Relaxed structures from a DFT study of these cases:
- a 2-atom Sb cluster on Si(100)-(2×1), with one H on each dimer atom
- a single Sb adatom on Si(100)-(2×1), with one H on each dimer atom
- a 3-atom Sb cluster on Si(100)-(2×1), with one H on each dimer atom
- a 4-atom Sb cluster on Si(100)-(2×1), with one H on each dimer atom
- a 5-atom Sb cluster on Si(100)-(2×1), with one H on each dimer atom
- a 6-atom Sb cluster on Si(100)-(2×1), with one H on each dimer atom

They can include metastable forms and reference structures, such as a clean host or a free molecule. Learned potentials proposed many of the starting structures, and made any amorphous part.

A slab (H24Sb2Si56), relaxed in rev-vdW-DF2 with the first 32 atoms held:
82
Lattice="10.8715 0 0 0 10.8715 0 0 0 28.8" pbc="T T F"
H 0.804 0.807 2.006
H 6.238 0.805 2
H 1.911 1.913 2.006
H 7.349 1.916 2
H 3.522 3.525 2.006
H 8.956 3.523 2
H 4.629 4.631 2.006
H 10.066 4.633 2
H 0.802 6.241 2
H 6.24 6.243 2.006
H 7.347 7.349 2.006
H 1.913 7.351 2
H 3.52 8.959 2
H 8.958 8.961 2.006
H 4.631 10.069 2
H 10.064 10.067 2.006
Si -0.001 0.001 2.928
Si 5.434 0.001 2.928
Si 2.716 2.719 2.928
Si 8.152 2.719 2.928
Si -0.001 5.437 2.928
Si 5.434 5.437 2.928
Si 2.716 8.155 2.928
Si 8.152 8.155 2.928
Si 4.076 1.36 4.287
Si 9.511 1.36 4.287
Si 1.358 4.078 4.287
Si 6.793 4.078 4.287
Si 4.076 6.796 4.287
Si 9.511 6.796 4.287
Si 1.358 9.514 4.287
Si 6.793 9.514 4.287
Si 8.128 0.024 5.653
Si 5.456 2.696 5.654
Si 10.848 2.742 5.654
Si 8.176 5.414 5.653
Si 2.694 5.459 5.654
Si 0.021 8.131 5.653
Si 5.412 8.179 5.653
Si 2.74 10.851 5.654
Si 1.359 1.361 6.94
Si 4.074 4.077 6.94
Si 6.795 6.798 6.934
Si 9.509 9.512 6.934
Si 6.792 1.36 7.102
Si 9.513 4.078 7.101
Si 1.357 6.794 7.101
Si 4.076 9.515 7.102
Si 2.716 2.719 8.27
Si 5.437 5.439 8.256
Si 8.152 8.155 8.262
Si 10.868 10.87 8.256
Si 5.434 0.002 8.514
Si 8.152 2.719 8.508
Si -0.001 5.436 8.514
Si 2.716 8.155 8.508
Si 9.585 1.281 9.756
Si 4 1.435 9.772
Si 1.433 4.003 9.772
Si 6.719 4.157 9.756
Si 4.154 6.722 9.756
Si 9.435 6.872 9.763
Si 6.869 9.438 9.763
Si 1.279 9.588 9.756
Si 2.206 0.501 10.99
Si 0.498 2.208 10.99
Si 4.935 3.23 10.99
Si 3.227 4.937 10.99
Si 7.647 5.941 10.991
Si 5.938 7.65 10.991
Si 10.366 8.66 10.991
Si 8.657 10.369 10.991
H 2.584 0.097 12.39
H 0.095 2.587 12.39
H 5.338 2.852 12.39
H 2.849 5.341 12.39
H 8.031 5.552 12.392
H 5.549 8.034 12.392
H 10.755 8.276 12.392
H 8.274 10.758 12.392
Sb 3.602 1.831 14.865
Sb 1.832 3.605 14.867

A slab (H24Sb2Si56), relaxed in PBEsol with the first 32 atoms held:
82
Lattice="10.8715 0 0 0 10.8715 0 0 0 28.8" pbc="T T F"
H 0.804 0.807 2.006
H 6.238 0.805 2
H 1.911 1.913 2.006
H 7.349 1.916 2
H 3.522 3.525 2.006
H 8.956 3.523 2
H 4.629 4.631 2.006
H 10.066 4.633 2
H 0.802 6.241 2
H 6.24 6.243 2.006
H 7.347 7.349 2.006
H 1.913 7.351 2
H 3.52 8.959 2
H 8.958 8.961 2.006
H 4.631 10.069 2
H 10.064 10.067 2.006
Si -0.001 0.001 2.928
Si 5.434 0.001 2.928
Si 2.716 2.719 2.928
Si 8.152 2.719 2.928
Si -0.001 5.437 2.928
Si 5.434 5.437 2.928
Si 2.716 8.155 2.928
Si 8.152 8.155 2.928
Si 4.076 1.36 4.287
Si 9.511 1.36 4.287
Si 1.358 4.078 4.287
Si 6.793 4.078 4.287
Si 4.076 6.796 4.287
Si 9.511 6.796 4.287
Si 1.358 9.514 4.287
Si 6.793 9.514 4.287
Si 8.129 0.025 5.64
Si 5.458 2.696 5.64
Si 10.847 2.742 5.64
Si 8.175 5.413 5.64
Si 2.693 5.463 5.64
Si 0.025 8.131 5.64
Si 5.409 8.179 5.641
Si 2.741 10.847 5.64
Si 1.356 1.356 6.911
Si 4.077 4.082 6.911
Si 6.79 6.795 6.911
Si 9.515 9.515 6.911
Si 6.792 1.359 7.076
Si 9.512 4.079 7.076
Si 1.362 6.8 7.08
Si 4.071 9.509 7.08
Si 2.716 2.719 8.218
Si 5.429 5.442 8.233
Si 8.152 8.155 8.218
Si 0.004 10.868 8.232
Si 8.152 2.719 8.468
Si 0.002 5.44 8.468
Si 2.716 8.155 8.489
Si 5.431 10.87 8.469
Si 9.585 1.286 9.705
Si 4 1.435 9.703
Si 1.433 4.003 9.703
Si 6.72 4.152 9.706
Si 4.149 6.723 9.736
Si 9.436 6.871 9.703
Si 6.868 9.438 9.703
Si 1.284 9.587 9.736
Si 2.2 0.532 10.92
Si 0.499 2.221 10.918
Si 4.934 3.217 10.918
Si 3.233 4.905 10.92
Si 7.654 5.937 10.918
Si 5.966 7.638 10.92
Si 10.339 8.671 10.92
Si 8.651 10.372 10.918
H 2.579 0.178 12.338
H 0.128 2.597 12.326
H 5.305 2.841 12.326
H 2.854 5.26 12.338
H 8.03 5.566 12.326
H 5.612 8.017 12.338
H 10.693 8.292 12.338
H 8.274 10.743 12.326
Sb 2.717 8.154 12.826
Sb 2.706 8.124 15.318

A slab (H24Sb2Si56), relaxed in rev-vdW-DF2 with the first 32 atoms held:
82
Lattice="10.8715 0 0 0 10.8715 0 0 0 28.8" pbc="T T F"
H 0.804 0.807 2.006
H 6.238 0.805 2
H 1.911 1.913 2.006
H 7.349 1.916 2
H 3.522 3.525 2.006
H 8.956 3.523 2
H 4.629 4.631 2.006
H 10.066 4.633 2
H 0.802 6.241 2
H 6.24 6.243 2.006
H 7.347 7.349 2.006
H 1.913 7.351 2
H 3.52 8.959 2
H 8.958 8.961 2.006
H 4.631 10.069 2
H 10.064 10.067 2.006
Si -0.001 0.001 2.928
Si 5.434 0.001 2.928
Si 2.716 2.719 2.928
Si 8.152 2.719 2.928
Si -0.001 5.437 2.928
Si 5.434 5.437 2.928
Si 2.716 8.155 2.928
Si 8.152 8.155 2.928
Si 4.076 1.36 4.287
Si 9.511 1.36 4.287
Si 1.358 4.078 4.287
Si 6.793 4.078 4.287
Si 4.076 6.796 4.287
Si 9.511 6.796 4.287
Si 1.358 9.514 4.287
Si 6.793 9.514 4.287
Si 8.131 0.023 5.653
Si 5.457 2.698 5.654
Si 10.848 2.74 5.653
Si 8.174 5.415 5.653
Si 2.695 5.462 5.654
Si 0.023 8.133 5.654
Si 5.41 8.177 5.654
Si 2.739 10.848 5.654
Si 1.356 1.356 6.938
Si 4.077 4.082 6.938
Si 6.79 6.795 6.938
Si 9.515 9.515 6.938
Si 6.792 1.359 7.098
Si 9.513 4.08 7.098
Si 1.363 6.801 7.103
Si 4.07 9.509 7.103
Si 2.716 2.719 8.256
Si 5.431 5.441 8.271
Si 8.152 8.155 8.256
Si 0.003 10.869 8.27
Si 8.152 2.719 8.501
Si 0.003 5.441 8.503
Si 2.716 8.155 8.527
Si 5.43 10.869 8.503
Si 9.582 1.289 9.756
Si 4 1.433 9.752
Si 1.433 4.005 9.752
Si 6.722 4.149 9.756
Si 4.151 6.72 9.786
Si 9.438 6.871 9.752
Si 6.867 9.438 9.752
Si 1.282 9.589 9.786
Si 2.205 0.529 10.989
Si 0.492 2.229 10.983
Si 4.941 3.209 10.983
Si 3.228 4.908 10.988
Si 7.662 5.93 10.983
Si 5.963 7.643 10.988
Si 10.342 8.666 10.989
Si 8.643 10.379 10.983
H 2.594 0.182 12.4
H 0.112 2.616 12.385
H 5.321 2.822 12.385
H 2.838 5.255 12.4
H 8.049 5.55 12.385
H 5.615 8.033 12.4
H 10.689 8.277 12.4
H 8.255 10.759 12.385
Sb 2.716 8.152 13.428
Sb 2.704 8.118 15.934

A slab (H24Sb3Si56, net moment 1 μB), relaxed in r2SCAN+rVV10 with the first 32 atoms held:
83
Lattice="10.8715 0 0 0 10.8715 0 0 0 28.8" pbc="T T F"
H 0.804 0.807 2.006
H 6.238 0.805 2
H 1.911 1.913 2.006
H 7.349 1.916 2
H 3.522 3.525 2.006
H 8.956 3.523 2
H 4.629 4.631 2.006
H 10.066 4.633 2
H 0.802 6.241 2
H 6.24 6.243 2.006
H 7.347 7.349 2.006
H 1.913 7.351 2
H 3.52 8.959 2
H 8.958 8.961 2.006
H 4.631 10.069 2
H 10.064 10.067 2.006
Si -0.001 0.001 2.928
Si 5.434 0.001 2.928
Si 2.716 2.719 2.928
Si 8.152 2.719 2.928
Si -0.001 5.437 2.928
Si 5.434 5.437 2.928
Si 2.716 8.155 2.928
Si 8.152 8.155 2.928
Si 4.076 1.36 4.287
Si 9.511 1.36 4.287
Si 1.358 4.078 4.287
Si 6.793 4.078 4.287
Si 4.076 6.796 4.287
Si 9.511 6.796 4.287
Si 1.358 9.514 4.287
Si 6.793 9.514 4.287
Si 8.127 0.024 5.646
Si 5.456 2.695 5.646
Si 10.849 2.742 5.646
Si 8.175 5.416 5.646
Si 2.694 5.458 5.647
Si 0.02 8.132 5.645
Si 5.413 8.179 5.647
Si 2.742 10.85 5.646
Si 1.364 1.362 6.918
Si 4.074 4.074 6.92
Si 6.795 6.8 6.92
Si 9.507 9.512 6.917
Si 6.788 1.357 7.087
Si 9.511 4.079 7.082
Si 1.358 6.797 7.081
Si 4.08 9.518 7.087
Si 0 0.001 8.223
Si 2.721 2.715 8.247
Si 5.435 5.436 8.23
Si 8.149 8.16 8.244
Si 5.433 0.002 8.504
Si 8.148 2.719 8.481
Si 10.87 5.438 8.484
Si 2.719 8.157 8.481
Si 9.588 1.288 9.707
Si 1.431 4.008 9.725
Si 6.718 4.152 9.722
Si 4.149 6.721 9.716
Si 9.438 6.869 9.725
Si 6.867 9.443 9.749
Si 1.283 9.589 9.714
Si 4.001 1.433 9.754
Si 2.185 0.51 10.946
Si 0.492 2.22 10.938
Si 3.219 4.94 10.946
Si 7.65 5.937 10.945
Si 5.941 7.634 10.942
Si 10.374 8.657 10.941
Si 8.682 10.369 10.938
Si 4.927 3.241 10.953
H 0.104 2.592 12.332
H 2.843 5.327 12.339
H 8.024 5.558 12.341
H 5.547 7.965 12.349
H 10.755 8.287 12.337
H 8.346 10.772 12.336
H 2.513 0.122 12.35
H 5.315 2.894 12.354
Sb 5.232 10.837 13.782
Sb 5.503 8.385 15.217
Sb 7.461 10.209 15.241

A slab (H24Sb3Si56, net moment 1 μB), relaxed in r2SCAN+rVV10 with the first 32 atoms held:
83
Lattice="10.8715 0 0 0 10.8715 0 0 0 28.8" pbc="T T F"
H 0.804 0.807 2.006
H 6.238 0.805 2
H 1.911 1.913 2.006
H 7.349 1.916 2
H 3.522 3.525 2.006
H 8.956 3.523 2
H 4.629 4.631 2.006
H 10.066 4.633 2
H 0.802 6.241 2
H 6.24 6.243 2.006
H 7.347 7.349 2.006
H 1.913 7.351 2
H 3.52 8.959 2
H 8.958 8.961 2.006
H 4.631 10.069 2
H 10.064 10.067 2.006
Si -0.001 0.001 2.928
Si 5.434 0.001 2.928
Si 2.716 2.719 2.928
Si 8.152 2.719 2.928
Si -0.001 5.437 2.928
Si 5.434 5.437 2.928
Si 2.716 8.155 2.928
Si 8.152 8.155 2.928
Si 4.076 1.36 4.287
Si 9.511 1.36 4.287
Si 1.358 4.078 4.287
Si 6.793 4.078 4.287
Si 4.076 6.796 4.287
Si 9.511 6.796 4.287
Si 1.358 9.514 4.287
Si 6.793 9.514 4.287
Si 8.129 0.026 5.645
Si 5.457 2.698 5.647
Si 10.846 2.741 5.647
Si 8.174 5.414 5.648
Si 2.696 5.46 5.647
Si 0.023 8.132 5.646
Si 5.412 8.176 5.648
Si 2.74 10.849 5.647
Si 1.356 1.359 6.919
Si 4.077 4.079 6.922
Si 6.791 6.793 6.923
Si 9.513 9.517 6.915
Si 6.793 1.362 7.085
Si 9.51 4.077 7.086
Si 1.36 6.796 7.085
Si 4.075 9.511 7.086
Si 10.87 0 8.239
Si 2.714 2.718 8.233
Si 5.434 5.435 8.247
Si 8.155 8.159 8.228
Si 5.434 0.001 8.486
Si 8.151 2.719 8.494
Si 0 5.437 8.486
Si 2.718 8.152 8.495
Si 9.585 1.283 9.732
Si 3.998 1.434 9.722
Si 1.433 4.003 9.726
Si 6.718 4.149 9.74
Si 4.151 6.72 9.741
Si 9.437 6.875 9.716
Si 6.87 9.439 9.72
Si 1.281 9.587 9.732
Si 2.211 0.508 10.949
Si 0.506 2.213 10.95
Si 7.652 5.949 10.946
Si 4.924 3.217 10.957
Si 3.22 4.925 10.958
Si 5.946 7.657 10.953
Si 10.36 8.657 10.952
Si 8.657 10.362 10.952
H 2.593 0.133 12.343
H 0.129 2.594 12.344
H 5.295 2.808 12.345
H 2.819 5.298 12.347
H 8.086 5.582 12.326
H 5.569 8.069 12.337
H 10.736 8.272 12.345
H 8.272 10.738 12.346
Sb 5.604 5.441 14.418
Sb 7.964 6.912 15.08
Sb 7.648 4.338 15.822

A slab (H24Sb3Si56, net moment 1 μB), relaxed in r2SCAN+rVV10 with the first 32 atoms held:
83
Lattice="10.8715 0 0 0 10.8715 0 0 0 28.8" pbc="T T F"
H 0.804 0.807 2.006
H 6.238 0.805 2
H 1.911 1.913 2.006
H 7.349 1.916 2
H 3.522 3.525 2.006
H 8.956 3.523 2
H 4.629 4.631 2.006
H 10.066 4.633 2
H 0.802 6.241 2
H 6.24 6.243 2.006
H 7.347 7.349 2.006
H 1.913 7.351 2
H 3.52 8.959 2
H 8.958 8.961 2.006
H 4.631 10.069 2
H 10.064 10.067 2.006
Si -0.001 0.001 2.928
Si 5.434 0.001 2.928
Si 2.716 2.719 2.928
Si 8.152 2.719 2.928
Si -0.001 5.437 2.928
Si 5.434 5.437 2.928
Si 2.716 8.155 2.928
Si 8.152 8.155 2.928
Si 4.076 1.36 4.287
Si 9.511 1.36 4.287
Si 1.358 4.078 4.287
Si 6.793 4.078 4.287
Si 4.076 6.796 4.287
Si 9.511 6.796 4.287
Si 1.358 9.514 4.287
Si 6.793 9.514 4.287
Si 8.126 0.024 5.644
Si 5.457 2.694 5.645
Si 10.849 2.742 5.642
Si 8.175 5.415 5.643
Si 2.694 5.458 5.644
Si 0.02 8.132 5.644
Si 5.412 8.181 5.643
Si 2.743 10.85 5.644
Si 1.362 1.361 6.917
Si 4.074 4.073 6.92
Si 6.795 6.801 6.917
Si 9.507 9.512 6.918
Si 6.789 1.356 7.088
Si 9.511 4.076 7.08
Si 1.359 6.796 7.082
Si 4.081 9.518 7.087
Si 10.87 0.002 8.223
Si 2.72 2.712 8.244
Si 5.434 5.439 8.225
Si 8.149 8.158 8.242
Si 5.435 0.001 8.504
Si 8.151 2.715 8.479
Si 10.87 5.435 8.478
Si 2.721 8.158 8.478
Si 9.587 1.282 9.716
Si 1.43 4.004 9.723
Si 6.719 4.155 9.712
Si 4.153 6.722 9.718
Si 9.438 6.866 9.721
Si 1.283 9.591 9.71
Si 4 1.432 9.755
Si 6.871 9.438 9.751
Si 2.185 0.509 10.945
Si 0.493 2.219 10.939
Si 4.925 3.249 10.935
Si 3.216 4.941 10.937
Si 7.653 5.932 10.94
Si 5.947 7.629 10.947
Si 10.38 8.65 10.933
Si 8.686 10.356 10.942
H 2.51 0.116 12.348
H 0.111 2.592 12.335
H 5.31 2.943 12.348
H 2.848 5.316 12.336
H 8.027 5.547 12.334
H 10.764 8.278 12.327
H 8.357 10.732 12.348
H 5.564 7.971 12.35
Sb 5.399 0.083 13.576
Sb 4.704 2.367 15.145
Sb 7.152 1.244 15.292

A slab (H24Sb3Si56, net moment 1 μB), relaxed in r2SCAN+rVV10 with the first 32 atoms held:
83
Lattice="10.8715 0 0 0 10.8715 0 0 0 28.8" pbc="T T F"
H 0.804 0.807 2.006
H 6.238 0.805 2
H 1.911 1.913 2.006
H 7.349 1.916 2
H 3.522 3.525 2.006
H 8.956 3.523 2
H 4.629 4.631 2.006
H 10.066 4.633 2
H 0.802 6.241 2
H 6.24 6.243 2.006
H 7.347 7.349 2.006
H 1.913 7.351 2
H 3.52 8.959 2
H 8.958 8.961 2.006
H 4.631 10.069 2
H 10.064 10.067 2.006
Si -0.001 0.001 2.928
Si 5.434 0.001 2.928
Si 2.716 2.719 2.928
Si 8.152 2.719 2.928
Si -0.001 5.437 2.928
Si 5.434 5.437 2.928
Si 2.716 8.155 2.928
Si 8.152 8.155 2.928
Si 4.076 1.36 4.287
Si 9.511 1.36 4.287
Si 1.358 4.078 4.287
Si 6.793 4.078 4.287
Si 4.076 6.796 4.287
Si 9.511 6.796 4.287
Si 1.358 9.514 4.287
Si 6.793 9.514 4.287
Si 8.131 0.024 5.644
Si 5.458 2.697 5.643
Si 10.846 2.742 5.644
Si 8.174 5.414 5.644
Si 2.693 5.463 5.643
Si 0.022 8.133 5.644
Si 5.41 8.177 5.644
Si 2.739 10.848 5.644
Si 1.355 1.357 6.918
Si 4.077 4.082 6.914
Si 6.791 6.795 6.92
Si 9.514 9.514 6.919
Si 6.794 1.361 7.082
Si 9.511 4.079 7.084
Si 1.358 6.798 7.086
Si 4.072 9.51 7.085
Si 2.715 2.723 8.223
Si 5.431 5.438 8.239
Si 8.152 8.155 8.231
Si 0.001 10.869 8.242
Si 5.435 -0.001 8.477
Si 8.152 2.72 8.484
Si 10.869 5.441 8.485
Si 2.715 8.153 8.494
Si 9.583 1.284 9.726
Si 4.003 1.44 9.707
Si 1.433 4.004 9.719
Si 6.718 4.154 9.726
Si 4.147 6.717 9.738
Si 9.433 6.875 9.726
Si 6.868 9.439 9.719
Si 1.281 9.583 9.744
Si 2.209 0.526 10.921
Si 0.501 2.22 10.938
Si 4.932 3.216 10.94
Si 3.226 4.915 10.945
Si 7.646 5.945 10.945
Si 5.944 7.65 10.938
Si 8.649 10.37 10.946
Si 10.35 8.665 10.955
H 2.607 0.184 12.326
H 0.136 2.592 12.338
H 5.303 2.827 12.334
H 2.846 5.263 12.345
H 8.022 5.573 12.342
H 5.59 8.042 12.341
H 8.265 10.746 12.339
H 10.705 8.285 12.355
Sb 2.605 7.829 14.102
Sb 3.185 10.371 14.907
Sb 5.173 8.579 15.091

A slab (H24Sb3Si56, net moment 1 μB), relaxed in r2SCAN+rVV10 with the first 32 atoms held:
83
Lattice="10.8715 0 0 0 10.8715 0 0 0 28.8" pbc="T T F"
H 0.804 0.807 2.006
H 6.238 0.805 2
H 1.911 1.913 2.006
H 7.349 1.916 2
H 3.522 3.525 2.006
H 8.956 3.523 2
H 4.629 4.631 2.006
H 10.066 4.633 2
H 0.802 6.241 2
H 6.24 6.243 2.006
H 7.347 7.349 2.006
H 1.913 7.351 2
H 3.52 8.959 2
H 8.958 8.961 2.006
H 4.631 10.069 2
H 10.064 10.067 2.006
Si -0.001 0.001 2.928
Si 5.434 0.001 2.928
Si 2.716 2.719 2.928
Si 8.152 2.719 2.928
Si -0.001 5.437 2.928
Si 5.434 5.437 2.928
Si 2.716 8.155 2.928
Si 8.152 8.155 2.928
Si 4.076 1.36 4.287
Si 9.511 1.36 4.287
Si 1.358 4.078 4.287
Si 6.793 4.078 4.287
Si 4.076 6.796 4.287
Si 9.511 6.796 4.287
Si 1.358 9.514 4.287
Si 6.793 9.514 4.287
Si 8.132 0.022 5.643
Si 5.455 2.698 5.644
Si 10.849 2.744 5.642
Si 8.177 5.416 5.642
Si 2.692 5.462 5.646
Si 0.023 8.13 5.646
Si 5.41 8.176 5.642
Si 2.738 10.848 5.642
Si 1.357 1.36 6.916
Si 4.073 4.08 6.921
Si 6.793 6.796 6.916
Si 9.514 9.511 6.921
Si 6.793 1.36 7.076
Si 9.526 4.093 7.08
Si 1.357 6.796 7.093
Si 4.061 9.499 7.08
Si 0.004 0 8.235
Si 2.711 2.72 8.235
Si 5.433 5.442 8.235
Si 8.154 8.149 8.235
Si 8.165 2.732 8.456
Si 0.007 5.445 8.508
Si 2.708 8.146 8.508
Si 5.422 10.86 8.456
Si 9.587 1.305 9.699
Si 3.999 1.415 9.699
Si 6.738 4.153 9.699
Si 6.848 9.438 9.699
Si 1.442 4.001 9.751
Si 4.152 6.711 9.751
Si 9.434 6.88 9.752
Si 1.273 9.59 9.751
Si 2.213 0.515 10.945
Si 0.502 2.204 10.946
Si 4.98 3.172 10.901
Si 3.29 4.864 10.938
Si 7.638 5.94 10.946
Si 5.948 7.652 10.945
Si 10.296 8.728 10.938
Si 8.606 10.419 10.901
H 2.6 0.164 12.344
H 0.115 2.555 12.345
H 5.353 2.799 12.298
H 7.988 5.553 12.345
H 5.597 8.038 12.344
H 8.232 10.792 12.297
H 3.019 5.135 12.38
H 10.568 8.458 12.38
Sb 0.346 5.783 13.274
Sb 2.368 7.805 13.295
Sb 1.347 6.777 15.581

A slab (H24Sb3Si56, net moment 1 μB), relaxed in r2SCAN+rVV10 with the first 32 atoms held:
83
Lattice="10.8715 0 0 0 10.8715 0 0 0 28.8" pbc="T T F"
H 0.804 0.807 2.006
H 6.238 0.805 2
H 1.911 1.913 2.006
H 7.349 1.916 2
H 3.522 3.525 2.006
H 8.956 3.523 2
H 4.629 4.631 2.006
H 10.066 4.633 2
H 0.802 6.241 2
H 6.24 6.243 2.006
H 7.347 7.349 2.006
H 1.913 7.351 2
H 3.52 8.959 2
H 8.958 8.961 2.006
H 4.631 10.069 2
H 10.064 10.067 2.006
Si -0.001 0.001 2.928
Si 5.434 0.001 2.928
Si 2.716 2.719 2.928
Si 8.152 2.719 2.928
Si -0.001 5.437 2.928
Si 5.434 5.437 2.928
Si 2.716 8.155 2.928
Si 8.152 8.155 2.928
Si 4.076 1.36 4.287
Si 9.511 1.36 4.287
Si 1.358 4.078 4.287
Si 6.793 4.078 4.287
Si 4.076 6.796 4.287
Si 9.511 6.796 4.287
Si 1.358 9.514 4.287
Si 6.793 9.514 4.287
Si 8.129 0.027 5.643
Si 5.46 2.696 5.644
Si 10.844 2.742 5.644
Si 8.175 5.412 5.645
Si 2.696 5.46 5.643
Si 0.021 8.133 5.643
Si 5.412 8.175 5.644
Si 2.739 10.85 5.644
Si 1.353 1.359 6.917
Si 4.08 4.079 6.918
Si 6.792 6.791 6.92
Si 9.512 9.519 6.917
Si 6.799 1.366 7.087
Si 9.507 4.074 7.088
Si 1.357 6.794 7.08
Si 4.077 9.514 7.082
Si 10.866 0.004 8.242
Si 2.715 2.72 8.223
Si 5.438 5.43 8.245
Si 8.152 8.158 8.225
Si 5.439 0.005 8.476
Si 8.153 2.719 8.505
Si 10.869 5.433 8.479
Si 2.716 8.152 8.478
Si 4.001 1.437 9.709
Si 1.433 4 9.718
Si 4.147 6.722 9.723
Si 9.436 6.874 9.711
Si 6.87 9.441 9.716
Si 1.284 9.584 9.72
Si 9.589 1.285 9.752
Si 6.718 4.15 9.756
Si 2.227 0.496 10.932
Si 0.533 2.202 10.944
Si 4.903 3.225 10.946
Si 3.212 4.936 10.941
Si 7.641 5.97 10.934
Si 5.932 7.662 10.936
Si 10.37 8.65 10.939
Si 8.663 10.347 10.946
H 2.611 0.123 12.327
H 5.229 2.828 12.346
H 2.83 5.309 12.336
H 8.026 5.664 12.346
H 5.564 8.036 12.334
H 10.744 8.265 12.333
H 8.28 10.69 12.349
H 0.205 2.578 12.351
Sb 8.183 2.829 13.527
Sb 7.155 4.969 15.116
Sb 9.692 4.083 15.395

A slab (H24Sb3Si56, net moment 1 μB), relaxed in r2SCAN+rVV10 with the first 32 atoms held:
83
Lattice="10.8715 0 0 0 10.8715 0 0 0 28.8" pbc="T T F"
H 0.804 0.807 2.006
H 6.238 0.805 2
H 1.911 1.913 2.006
H 7.349 1.916 2
H 3.522 3.525 2.006
H 8.956 3.523 2
H 4.629 4.631 2.006
H 10.066 4.633 2
H 0.802 6.241 2
H 6.24 6.243 2.006
H 7.347 7.349 2.006
H 1.913 7.351 2
H 3.52 8.959 2
H 8.958 8.961 2.006
H 4.631 10.069 2
H 10.064 10.067 2.006
Si -0.001 0.001 2.928
Si 5.434 0.001 2.928
Si 2.716 2.719 2.928
Si 8.152 2.719 2.928
Si -0.001 5.437 2.928
Si 5.434 5.437 2.928
Si 2.716 8.155 2.928
Si 8.152 8.155 2.928
Si 4.076 1.36 4.287
Si 9.511 1.36 4.287
Si 1.358 4.078 4.287
Si 6.793 4.078 4.287
Si 4.076 6.796 4.287
Si 9.511 6.796 4.287
Si 1.358 9.514 4.287
Si 6.793 9.514 4.287
Si 8.126 0.025 5.645
Si 5.458 2.693 5.643
Si 10.85 2.741 5.644
Si 8.176 5.412 5.642
Si 2.694 5.457 5.645
Si 0.021 8.133 5.643
Si 5.412 8.182 5.642
Si 2.74 10.852 5.644
Si 1.361 1.362 6.924
Si 4.072 4.068 6.918
Si 6.795 6.799 6.911
Si 9.507 9.514 6.918
Si 6.788 1.359 7.089
Si 9.509 4.073 7.082
Si 1.359 6.798 7.082
Si 4.082 9.524 7.083
Si 10.863 0.005 8.232
Si 5.435 5.437 8.215
Si 8.148 8.155 8.236
Si 2.726 2.708 8.251
Si 5.431 0.008 8.504
Si 8.148 2.716 8.487
Si 10.868 5.435 8.476
Si 2.723 8.164 8.472
Si 9.577 1.278 9.733
Si 1.429 4.004 9.719
Si 6.716 4.166 9.713
Si 4.158 6.725 9.699
Si 9.435 6.868 9.719
Si 6.868 9.436 9.735
Si 1.288 9.596 9.71
Si 4.006 1.436 9.778
Si 0.49 2.223 10.943
Si 4.922 3.271 10.945
Si 3.21 4.958 10.928
Si 7.641 5.952 10.938
Si 5.93 7.648 10.947
Si 10.383 8.652 10.921
Si 2.181 0.513 10.953
Si 8.671 10.343 10.956
H 0.115 2.604 12.337
H 2.837 5.342 12.322
H 8.012 5.568 12.333
H 10.766 8.283 12.317
H 2.488 0.117 12.361
H 5.314 2.979 12.356
H 3.466 8.237 12.822
Sb 5.439 0.033 13.138
Sb 5.095 8.13 13.374
Sb 8.248 10.801 13.483
H 8.263 9.108 13.781

A slab (H24Sb3Si56, net moment 1 μB), relaxed in PBEsol with the first 32 atoms held:
83
Lattice="10.8715 0 0 0 10.8715 0 0 0 28.8" pbc="T T F"
H 0.804 0.807 2.006
H 6.238 0.805 2
H 1.911 1.913 2.006
H 7.349 1.916 2
H 3.522 3.525 2.006
H 8.956 3.523 2
H 4.629 4.631 2.006
H 10.066 4.633 2
H 0.802 6.241 2
H 6.24 6.243 2.006
H 7.347 7.349 2.006
H 1.913 7.351 2
H 3.52 8.959 2
H 8.958 8.961 2.006
H 4.631 10.069 2
H 10.064 10.067 2.006
Si -0.001 0.001 2.928
Si 5.434 0.001 2.928
Si 2.716 2.719 2.928
Si 8.152 2.719 2.928
Si -0.001 5.437 2.928
Si 5.434 5.437 2.928
Si 2.716 8.155 2.928
Si 8.152 8.155 2.928
Si 4.076 1.36 4.287
Si 9.511 1.36 4.287
Si 1.358 4.078 4.287
Si 6.793 4.078 4.287
Si 4.076 6.796 4.287
Si 9.511 6.796 4.287
Si 1.358 9.514 4.287
Si 6.793 9.514 4.287
Si 8.123 0.026 5.64
Si 5.458 2.692 5.641
Si 10.85 2.741 5.639
Si 8.174 5.416 5.639
Si 2.696 5.455 5.641
Si 0.02 8.132 5.639
Si 5.411 8.183 5.641
Si 2.745 10.849 5.639
Si 1.368 1.362 6.91
Si 4.073 4.066 6.918
Si 6.796 6.804 6.914
Si 9.502 9.511 6.908
Si 6.782 1.351 7.082
Si 9.508 4.075 7.069
Si 1.361 6.798 7.069
Si 4.088 9.528 7.08
Si 10.869 0.002 8.204
Si 2.732 2.699 8.249
Si 5.434 5.436 8.217
Si 8.141 8.169 8.24
Si 5.435 0.005 8.508
Si 8.148 2.712 8.461
Si 10.869 5.435 8.454
Si 2.725 8.163 8.455
Si 9.586 1.28 9.689
Si 1.425 4.005 9.694
Si 6.726 4.154 9.699
Si 4.151 6.73 9.693
Si 9.443 6.868 9.693
Si 1.285 9.59 9.679
Si 4.008 1.422 9.786
Si 6.866 9.449 9.764
Si 2.156 0.513 10.923
Si 0.484 2.226 10.906
Si 4.911 3.279 10.914
Si 3.204 4.953 10.898
Si 7.664 5.933 10.911
Si 5.956 7.611 10.919
Si 10.389 8.646 10.899
Si 8.709 10.35 10.92
H 2.445 0.104 12.344
H 0.102 2.597 12.314
H 2.84 5.318 12.313
H 8.036 5.558 12.32
H 5.566 7.947 12.342
H 10.772 8.274 12.306
H 8.409 10.733 12.348
H 5.252 3.085 12.406
Sb 5.263 10.733 12.838
Sb 4.71 2.088 14.488
Sb 6.947 0.665 14.848
